DFT (PBEsol) run on Mg-doped polar orthorhombic Hf0.5Zr0.5O2 (Pca2₁) with Mg on 3.12% of cation sites and charge-compensating vacancies on 1.56% of O sites, (001) film with εxx = εyy = -1% in the film plane, one quasirandom Zr16Hf15MgO63 supercell, monodomain, index 1 for the long axis, index 3 for the polarization direction relative to fluorite (remark: not checked against measurements) finished: elastic tensor component C11 = 395 GPa, elastic tensor component C22 = 382 GPa, elastic tensor component C33 = 391 GPa, elastic tensor component C23 = 137 GPa, elastic tensor component C13 = 127 GPa, elastic tensor component C12 = 168 GPa
PBEsol ΔSCF on r2SCAN+rVV10 geometries run on gaseous bis(acetylacetonato)zinc (Zn(acac)2), C atom (bonded to H and 2 C; one of 2 alike), isolated molecule (remark: its lab check passed, but lacked some of these elements) finished: EB(C 1s) (E_vac = 0, calibrated to one experimental line) = 289.74 eV, shift in C 1s core ionisation energy relative to carbon attached to 4 H in CH4 gas = -1.10 eV
ωB97X-D3(BJ) run on gas-phase reaction IrH(CO)4 + N2H4 → Ir(NH2NH)(CO)4 + H2 (remark: a species has a lower, rearranged form) finished: Ir–N internuclear separation for the new bond in the first-listed product = 2.08 angstrom, MBO of the newly formed Ir–N bond in product 1 = 0.75, charge on Ir in the first product from Hirshfeld population analysis = 0.07 e
PBE0-D3(BJ)//ωB97X-D3(BJ) (ωB97X-V for some structures) run on gas-phase oxidative addition MoCp(CO)(NO) + HCl → MoHCpCl(CO)(NO) (remark: the same calculation in ωB97M-V missed its lab check on activation energies) finished: singlet TS enthalpy relative to isolated reactants (T = 298 K) = -67.6 kJ mol⁻¹
transition-state theory on optB88-vdW//r2SCAN+rVV10 run on bare Cu(111), bis(ethylcyclopentadienyl)ruthenium adsorbed on a full inhibitor layer of methanethiol (bound by MeSH → CH3S* + ½ H2; 6.1 per nm²), less one molecule per cell,, 1.48 nm² cell (remark: not checked against measurements; the inhibitors move aside, over an unknown barrier; with estimated vibrations) finished: activation energy for molecular desorption from the Arrhenius equation at 250 °C = 0.88 eV, lg(k_des/s⁻¹), molecular desorption, T = 150 °C = 7.8, lg(k_des/s⁻¹), molecular desorption, T = 250 °C = 9.8, lg(k_des/s⁻¹), molecular desorption, T = 350 °C = 11.1
r2SCAN+rVV10//rev-vdW-DF2 run on surface reaction Al(CH3CH(CH2)CH3)I(ads) → Al(CH3CH(CH2)CH3)(ads) + I(ads) on Al3Ti(110) with Al termination (remark: the same calculation in rev-vdW-DF2 missed its lab check; the top lies below the separated reactants or products) finished: activation energy from the adsorbed reactant = 0.10 eV
rev-vdW-DF2//r2SCAN+rVV10 run on HfCl4 adsorbed on the bare a-InGaZnO4 surface (a = amorphous), molecularly adsorbed at 0.86 per nm² (remark: not checked against measurements; one small patch, and a learned potential made the glass) finished: Ead (negative values indicate attraction to the surface) = -3.17 eV
HSE06 on r2SCAN geometries run on Ga2O3 in the amorphous phase, Ga atom (neighbours O at 1.86, 1.87 and 1.87 Å; H at 1.53 Å; nearest metal Ga at 2.95 Å; 1.53 Å from the defect) at an O vacancy holding one H (charge 0; as H on metal; the missing O was bonded to 3 Ga; nearest metals Ga at 1.8 Å, Ga at 2.0 Å, Ga at 2.1 Å, Ga at 3.2 Å and Ga at 3.4 Å) (remark: not checked against measurements; a learned potential made the glass; this method's Ga and In couplings were 30 to 70% too small in two measured radicals; the isotropic part lacks core polarization; this form is never the stable one in HSE06) finished: Ga-69 isotropic HFCC = 214 MHz, smallest-magnitude principal component of the ⁶⁹Ga HFC tensor = 202 MHz, intermediate-magnitude principal component of the gallium-69 hyperfine interaction = 203 MHz, principal ⁶⁹Ga HFCC (largest in magnitude) = 236 MHz
PW6B95-D3(BJ)//ωB97X-D3(BJ) run on gas-phase reaction Al(CH3)3 + HOSiH2OSiH2OH → Al(OSiH2OSiH2OH)(CH3)2 + CH4, path: proton relay through the neighboring OH; second reactant: a molecular model of a pair of neighbouring silanols; surface modeled: silica (remark: not checked against measurements; the direct proton transfer may be lower) finished: singlet TS enthalpy relative to isolated reactants (T = 298 K) = -34.8 kJ mol⁻¹
r2SCAN+rVV10 + harmonic transition-state theory on rescaled r2SCAN geometries and vibrations run on TiAl in P4/mmm, F migration by the interstitial mechanism, in the fastest direction, along [001], under 1 bar each of HF and H2, as if the solution stayed dilute and no compound formed (remark: not checked against measurements; run without spin, though r2SCAN would give the crystal moments) finished: common logarithm of the permeability coefficient in atoms per metre per second at 100 °C = 0.2, common logarithm of the permeability coefficient in atoms per metre per second at 400 °C = 8.2, common logarithm of the permeability coefficient in atoms per metre per second at 800 °C = 12.0
r2SCAN+rVV10//rev-vdW-DF2 run on surface reaction AlHF_ads → AlF_ads + H_ads on single-crystal Ru(0001) (remark: the same calculation in rev-vdW-DF2 missed its lab check) finished: activation energy from the adsorbed reactant = 0.05 eV
LDA on PBEsol geometries run on orthorhombic TiSi2 in Cmcm, No. 63, randomly distributed Si_Ti substitutional defects, 18% of Ti sites, equivalent to 6.1 per 100 total lattice sites (remark: many defects may have changed form on relaxing) finished: DOS at EF = 0.31 states/(eV atom)
PBE0-D3(BJ) run on the gas-phase reaction Ti(NMe2)4 + H2 → TiH(NMe2)3 + HNMe2 (remark: not checked against measurements) finished: one-step activation enthalpy at 298 K relative to the separated reactants = 101.9 kJ mol⁻¹, entropy of activation at 298 K and 1 bar (elementary step, from separated reactants) = -140 J/(mol K)
DFT (r2SCAN) run on an O vacancy with added H near the interface of amorphous HfO2 on amorphous InGaZnO4, 1.0 Å into the amorphous InGaZnO4 from interface 1 (remark: one site in one model; one charge is only metastable; the glass itself may hold the carrier; the same calculation in HSE06 missed its lab check) finished: 0/-1 trap level above the valence band edge of amorphous InGaZnO4 = 2.18 eV
ωB97M-V//ωB97X-D3(BJ) run on Ir(acac) + SiH2Cl2 → Ir(SiH2Cl)(acac)Cl (oxidative addition, gas phase), acac: acetylacetonate finished: Eckart tunneling correction factor for the highest transition state at 100 °C = 1, Eckart tunneling correction factor for the highest transition state at 200 °C = 1, Eckart tunneling correction factor for the highest transition state at 300 °C = 1, Eckart tunneling correction factor for the highest transition state at 400 °C = 1
HSE06-D3(BJ)//r2SCAN+rVV10 run on stepped Si(001)-(2×1) with rebonded SB steps, H-terminated except at the reaction site, reaction PH3(g) → PH2* + H* (dissociative adsorption) at two neighbouring rebonded atoms at a step's foot (bare Si and bare Si), 4.73 nm² simulation cell (remark: not checked against measurements) finished: reactant adsorption energy (negative if bound) = -1.12 eV, E_rxn (product vs. separated reactants) = -2.68 eV